Computed values

1. YNi<sub>2</sub>Si<sub>2</sub> (I4/mmm, no. 139): r2SCAN meta-GGA colour CIELAB (L*) 69, colour CIELAB (a*) 8, colour CIELAB (b*) 3, colour CIELAB (C*) 8
2. Ni<sub>2</sub>Pt<sub>2</sub>Cu (Immm, no. 71): r2SCAN meta-GGA colour CIELAB (L*) 86, colour CIELAB (a*) 1, colour CIELAB (b*) 5, colour CIELAB (C*) 5
3. Ta<sub>10</sub>Al<sub>6</sub>B (P-31m, no. 162): r2SCAN meta-GGA colour CIELAB (L*) 79, colour CIELAB (a*) 2, colour CIELAB (b*) 3, colour CIELAB (C*) 3
4. Y<sub>3</sub>NiSn<sub>7</sub> (Amm2, no. 38): r2SCAN meta-GGA colour CIELAB (L*) 82, colour CIELAB (a*) 0.00, colour CIELAB (b*) 1, colour CIELAB (C*) 1
5. Ca<sub>2</sub>AgBi (P4/mmm, no. 123): r2SCAN+rVV10 colour CIELAB (L*) 72, colour CIELAB (a*) 0.00, colour CIELAB (b*) -1, colour CIELAB (C*) 1
6. Sc<sub>2</sub>Ir<sub>5</sub>Sn (Pbam, no. 55): r2SCAN meta-GGA colour CIELAB (L*) 80, colour CIELAB (a*) -2, colour CIELAB (b*) -3, colour CIELAB (C*) 3
7. La<sub>4</sub>Bi<sub>2</sub>SbP (P2/m, no. 10): r2SCAN+rVV10 colour CIELAB (L*) 66, colour CIELAB (a*) -2, colour CIELAB (b*) -5, colour CIELAB (C*) 6
8. La<sub>3</sub>Pd<sub>2</sub>Pt<sub>2</sub>Ge<sub>4</sub> (Immm, no. 71): r2SCAN meta-GGA colour CIELAB (L*) 68, colour CIELAB (a*) 3, colour CIELAB (b*) 0.00, colour CIELAB (C*) 3
9. Ni<sub>5</sub>Ga (Cmmm, no. 65): r2SCAN meta-GGA colour CIELAB (L*) 85, colour CIELAB (a*) -1, colour CIELAB (b*) 3, colour CIELAB (C*) 3
10. MoZn2Al (P4/mmm): r2SCAN meta-GGA colour CIELAB (L*) 69, colour CIELAB (a*) 3, colour CIELAB (b*) -1, colour CIELAB (C*) 3
11. Mg2Cu3Ga4 (Fmmm): r2SCAN meta-GGA colour CIELAB (L*) 89, colour CIELAB (a*) 1, colour CIELAB (b*) 0.00, colour CIELAB (C*) 1
12. Ba2MgAl2 (C2/m): r2SCAN meta-GGA colour CIELAB (L*) 77, colour CIELAB (a*) -1, colour CIELAB (b*) -1, colour CIELAB (C*) 1
13. Ta3Ru4Ga (P4/mmm): r2SCAN meta-GGA colour CIELAB (L*) 78, colour CIELAB (a*) 0.00, colour CIELAB (b*) -2, colour CIELAB (C*) 2
14. BaPtGe (Pnma, no. 62): r2SCAN meta-GGA colour CIELAB (L*) 72, colour CIELAB (a*) 3, colour CIELAB (b*) 8, colour CIELAB (C*) 8
15. YNiCu<sub>2</sub>Ga<sub>4</sub> (R-3m, no. 166): r2SCAN meta-GGA colour CIELAB (L*) 77, colour CIELAB (a*) -3, colour CIELAB (b*) -2, colour CIELAB (C*) 3
16. Ho<sub>4</sub>FeGa<sub>12</sub> (Im-3m, no. 229): r2SCAN meta-GGA colour CIELAB (L*) 83, colour CIELAB (a*) 0.00, colour CIELAB (b*) -1, colour CIELAB (C*) 1
17. InGaSn<sub>4</sub> (Immm, no. 71): r2SCAN meta-GGA colour CIELAB (L*) 94, colour CIELAB (a*) 0.00, colour CIELAB (b*) -1, colour CIELAB (C*) 1
18. Sc<sub>2</sub>Mg<sub>3</sub>Pd<sub>4</sub> (P-3m1, no. 164): r2SCAN meta-GGA colour CIELAB (L*) 74, colour CIELAB (a*) 1, colour CIELAB (b*) 9, colour CIELAB (C*) 9
19. Sr<sub>2</sub>Au<sub>6</sub>AlSi (R-3m, no. 166): r2SCAN meta-GGA colour CIELAB (L*) 82, colour CIELAB (a*) 0.00, colour CIELAB (b*) 10, colour CIELAB (C*) 10
20. BaPd<sub>12</sub>B<sub>6</sub> (R-3m, no. 166): r2SCAN meta-GGA colour CIELAB (L*) 78, colour CIELAB (a*) -1, colour CIELAB (b*) 4, colour CIELAB (C*) 4
21. Ta<sub>3</sub>W<sub>3</sub>B<sub>4</sub> (Amm2, no. 38): r2SCAN meta-GGA colour CIELAB (L*) 77, colour CIELAB (a*) 2, colour CIELAB (b*) 1, colour CIELAB (C*) 2
22. Ti<sub>3</sub>Ta<sub>2</sub>NbC<sub>6</sub> (C2/m, no. 12): r2SCAN meta-GGA colour CIELAB (L*) 64, colour CIELAB (a*) 2, colour CIELAB (b*) -9, colour CIELAB (C*) 9
23. La<sub>2</sub>Y (R-3m, no. 166): r2SCAN meta-GGA colour CIELAB (L*) 86, colour CIELAB (a*) -1, colour CIELAB (b*) 3, colour CIELAB (C*) 3
24. V<sub>4</sub>Cr<sub>5</sub>Al (P4/mmm, no. 123): r2SCAN meta-GGA colour CIELAB (L*) 77, colour CIELAB (a*) -2, colour CIELAB (b*) -4, colour CIELAB (C*) 4